Simulation summary

We ran r2SCAN with hybrid band edges on a-Al0.9Sc0.1O1.5 in contact with GaN (remark: a learned potential made the glass; this method failed a lab check: barrier for electrons) and found that its conduction band discontinuity (insulator minus the semiconductor) is 2.425 eV. When YNi on 6H-SiC(0001) is calculated with r2SCAN with HSE06 band edges (remark: this method failed its lab check), the electron Schottky barrier is 0.92 eV and the hole Schottky barrier is 1.99 eV. When Pd(111) on top of LaInO3(001) is calculated with r2SCAN+rVV10, the interfacial spacing d is 1.73 Å. We ran r2SCAN with HSE06 band edges on the Co2Si/CdSe(0001) metal-semiconductor junction (remark: this method failed a lab check: a barrier's change between two contacts on one III–V crystal; this method failed a lab check: a barrier's change between two nitrides or other such compounds on Si or Ge) and found that its electron Schottky barrier is -0.56 eV and its hole Schottky barrier is 1.97 eV. When the Pd2Si(0001)/6H SiC(0001)B interface is calculated with r2SCAN+rVV10 (remark: this method failed a lab check: work of separation), the W_sep is 3.71 J/m2. We ran r2SCAN+rVV10 on the ZnCr2O4(100)/Ba2CaWO6(001) interface and found that its W_sep is 1.97 J/m2, its smallest cross-interface atomic separation is 1.79 Å and its interface dipole is 2.65 eV. We ran r2SCAN+rVV10 on I41/amd YSi2(001) on P4/nmm HfSiS(001) and found that its W_sep is 0.44 J/m2, its smallest cross-interface atomic separation is 2.81 Å and its work function of the film minus that of the substrate is -0.31 eV. When Pmc21 AlGaN2(100) [wurtzite (11-20)] on P-43m Cu3NbS4(110) is calculated with r2SCAN+rVV10, the W_sep is 0.91 J/m2, the smallest cross-interface atomic separation is 1.91 Å and the interface dipole is -0.17 eV. When Pnma Ir2Si(010) on R-3m LaSb5O12(10-14) is calculated with r2SCAN+rVV10 with HSE06 band edges (remark: this method failed a lab check: a barrier's change between two metals on one substrate), the electron Schottky barrier is 1.67 eV and the hole Schottky barrier is 3.04 eV. When the Ti(0001)/Zr3GeO8(101) interface is calculated with r2SCAN+rVV10 with HSE06 band edges (remark: this method failed a lab check: a barrier's change between two metals on one substrate), the electron Schottky barrier is 0.84 eV and the hole Schottky barrier is 4.87 eV. When the Pt7Cu/3C-SiC(110) metal-semiconductor junction is calculated with r²SCAN, the areal energy density of the interface is 0.11 J/m2. When Pm-3m NdZn(110) on F-43m InAs(110) is calculated with r2SCAN+rVV10 with HSE06 band edges (remark: this method failed a lab check: a barrier's change between two metals on one substrate; 4f levels left out), the electron Schottky barrier is -0.58 eV and the hole Schottky barrier is 0.87 eV.